DFT results

monoclinic Ni$_{2}$PdF$_{8}$ in #12, T = 600 K by r²SCAN+U → intragrain lattice thermal conductivity along a for a grain size of 100 nm 1.9 W/(m K), grain-interior phonon thermal conductivity parallel to b at 100 nm grain size 2.5 W/(m K), c-axis lattice thermal conductivity of a single 100 nm grain 1.9 W/(m K)
hexagonal YNbN$_{2}$ in #194, T = 600 K by r2SCAN → frequency below which phonons contribute 50% of κ$_{L}$ in 100 nm grains 177 1/cm, frequency below which phonons contribute 90% of κ$_{L}$ in 100 nm grains 227 1/cm
tetragonal Mg$_{4}$MnTe$_{4}$S in #82, T = 300 K by r²SCAN+rVV10 → κ$_{lat}$ (a axis) 7.0 W/(m K), lattice thermal conductivity κ$_{l}$ in the b direction 7.0 W/(m K), c-axis lattice thermal conductivity 6.4 W/(m K)
tetragonal KAuSe$_{2}$ in #127, electron carriers by r²SCAN with spin–orbit coupling (remark: The undoped crystal's own electrons and holes change the coefficient by 10 μV/K or more up to 10¹⁹ per cm³ at 900 K, and the second set's often at heavier doping and lower temperature too. Those values hang on the gap, and on giving electrons and holes the same relaxation time. r2SCAN usually makes a gap too narrow. HSE06 gives these bands a gap of 1.60 eV) → thermopower S with 1e+18 carriers/cm³ at 900 K -472 μV/K, thermopower S with 1e+19 carriers/cm³ at 900 K -577 μV/K, thermopower S with 1e+20 carriers/cm³ at 900 K -390 μV/K, thermopower S with 1e+21 carriers/cm³ at 900 K -194 μV/K